First-principles data

BiIn₂Au₃Pd₆ (Fmmm), substitutional Cd impurity at the Au site (Cd_Au) (next to 4 Bi and 8 Pd), 1 out of 6 by DFT (PBEsol) -> substitution energy E_sub -0.15 eV